Simulation summary

Calculations on amorphous InGaZnO4 with one added Tl atom (charge +3 e, most stable site in each amorphous cell, cell-averaged) with r2SCAN (remark: this method missed its lab check; a learned potential made the glass) yield a nearest-neighbour distance from Tl of 2.14 angstrom.